Simulation summary

hydroxylated wurtzite ZnO(0001) with a bridging OH density of 5.6 × 10¹⁴ cm⁻², surface Zn atom (bonded to 4 O; 1.3 Å below the adsorbate-free surface's top heavy atom) beside the adsorbed product of the step OH* + H2O2 → OOH* + H2O, at a coverage of 0.92/nm²
functional: HSE06 ΔSCF on r2SCAN+rVV10 geometries
remark: the slab has an unscreened polarization field; the slab's own field lowers the top's lines by roughly 0.2 eV against the substrate's; the product may have lower forms
ΔBE(Zn 2p3/2) vs. the substrate peak: 0.78 eV